Simulation summary

With HSE06+D3, we obtain for tungsten(IV) selenide (WSe2) (P-6m2) a formation energy of -0.58 eV/atom. As measured, WSe2 (P63/mmc) has a formation enthalpy of -0.6402 eV/atom (298 K).
With HSEsol, we obtain for CaLi2S4Si4 (P-3m1) a formation energy of -0.98 eV/atom.
Calculations on Cu2GeHgSTe3 (Cm) with r2SCAN+rVV10 yield a net magnetic moment of 0.00 μB/atom.
With anisotropic Eliashberg theory in r2SCAN, we obtain for ScPtIn (P-62m) a superconducting temperature by anisotropic Eliashberg theory in r2SCAN of 3.7 K.
With Boltzmann equation in r2SCAN, we obtain for Cs4O4Sn (P2_1/c) (temperature: 300) a mean width of the phonons, as a share of their frequency, at 300 K by the Boltzmann equation in r2SCAN of 8.70 %.
With DFT (r2SCAN), we obtain for S3Sc3Se (Cc) a density of 3.56 g/cm³, an energy above competing phases of 11 meV/atom, a cohesive energy of 5.49 eV/atom and a states at Fermi level of 0.37 per eV per atom.
Calculations on F7OP (Amm2) (element: O, hole: whole) with r2SCAN, with a whole hole yield a first inflection of the O K edge with a whole hole of 533.7 eV, a first peak of the O K edge with a whole hole of 534.3 eV, a cross-section at the first peak of the O K edge with a whole hole of 11.081 Mb and a tallest peak of the O K edge with a whole hole of 534.3 eV.
Calculations on Ga2GeAs2 (Imm2) with evGW0 yield a theoretical band gap of 1.32 eV.
With DFT (r2SCAN), we obtain for AsKMo (P6_3/m) a bulk modulus of 26 GPa.
Calculations on K4O5Te (P-1) with DFT (r2SCAN) yield a formation energy of -1.59 eV/atom.
Calculations on Lu3N4Zr (C2/m) with r2SCAN, from the Fermi surface yield a mean plasma frequency of 4.41 eV.
Calculations on the (0001) surface of PbBi2Se4 (R-3m) with r2SCAN+rVV10 yield a surface energy of 0.15 J/m2.
Calculations on K3NaCaC3N6 (R-3m) (temperature: 300) with Boltzmann equation in PET-MAD, on a structure that the potential relaxed and DFT didn't yield a share of the lattice thermal conductivity that is tunnelling between modes at 300 K by the Boltzmann equation in a learned potential of 33.31 %, a share of the heat-carrying phonons' scattering that is by four-phonon collisions at 300 K by the Boltzmann equation in a learned potential of 27.2 %, a free path beyond which half of the heat is carried at 300 K by the Boltzmann equation in a learned potential of 2.8 nm, a lattice thermal conductivity along a at 300 K by the Boltzmann equation in a learned potential of 1.26 W/(m K), a lattice thermal conductivity along b at 300 K by the Boltzmann equation in a learned potential of 1.26 W/(m K) and a lattice thermal conductivity along c at 300 K by the Boltzmann equation in a learned potential of 1.15 W/(m K).
With G0W0 from r2SCAN, with spin-orbit coupling where it matters, at 300 K, we obtain for Bi3K8O24Ta5 (R-3m) a density-of-states mass of the electrons by G0W0 of 0.65 mₑ.
With perturbation theory (r2SCAN), we obtain for SeTe2 (P2_1/c) (temperature: 300, bands: hse06, carriers: holes, doping: 19) an electronic permittivity, as AMSET was given it of 13.3.
Calculations on CaLaTiWO6 (Pc) with r2SCAN+U yield a formation energy of -3.12 eV/atom.
With DFT (r2SCAN), we obtain for BaGa2Si4 (Fddd) a bulk modulus of 67 GPa.
With r2SCAN+rVV10, we obtain for Pd2S3 (Pmmn) a theoretical band gap of 0.00 eV.
Calculations on BaSrO2 (R-3m) with DFT (r2SCAN) yield a bulk modulus of 83 GPa.
Calculations on BaNb4O8Sr2Te (P2_1/m) with DFT (r2SCAN) yield a net magnetic moment of 0.00 μB/atom.
Calculations on a F3O3Ta2(301) slab (I2_13) with DFT (r2SCAN) yield a surface energy of 0.81 J/m2.
Calculations on Cu3Lu4Sn4Zn (P3m1) with DFT (r2SCAN) yield a phonon-limited resistivity at 300 K of 29.2 μΩ cm.
With perturbation theory (r2SCAN), we obtain for Cu3NaSe4Ti (P-43m) (temperature: 300, bands: hse06, carriers: electrons, doping: 19) an electronic permittivity, as AMSET was given it of 6.3.
With harmonic phonons in HSE06 (as a correction to r2SCAN's), we obtain for ZrSi2O6 (C2/c) a mean phonon frequency by HSE06 of 502 cm⁻¹, a zero-point energy by HSE06 of 93.3 meV per atom, a lowest phonon among the waves that double the cell (negative if imaginary) by HSE06 of 55 cm⁻¹ and a highest phonon by HSE06 of 1189 cm⁻¹.